First-principles data

r2SCAN run on Ca2PdZn3Al4 intermetallic (P-4m2) finished: plasma energy ħω_p = 5.76 eV, Fermi velocity v_F (rms) = 7.82 ×10⁵ m/s, electrical resistivity times electron MFP = 12.0 ×10⁻¹⁶ Ω m², ħω_p,min = 5.18 eV, maximum Drude plasma frequency = 6.02 eV, product of bulk resistivity and mean free path (ρ_0λ) along the optimal axis = 10.8 ×10⁻¹⁶ Ω m²
r2SCAN run on CaLaCu2Ge4 (Amm2) finished: average imaginary part of the interband relative permittivity (800–2500 nm) = 30
r²SCAN+rVV10 run on BaAg2AsSe4 (I222) finished: 400–700 nm absorption cross section per volume of a sphere in water in the small-particle limit = 12 μm²/μm³, 700–1350 nm absorption cross section per volume of a sphere in water in the small-particle limit = 2.5 μm²/μm³
r2SCAN run on Sr2Cu7 intermetallic (R-3m) finished: D(E_F) = 0.41 per eV per atom